Simulation summary

At the DFT-PBEsol level, H at the (114)[1-10] Σ9 STGB of bcc Mo (solute coverage 1.19 atoms/nm²) (remark: the same calculation in r2SCAN missed its lab check) shows a segregation energy from its most stable site in bulk Mo (negative if bound) (most stable site) of -0.96 eV.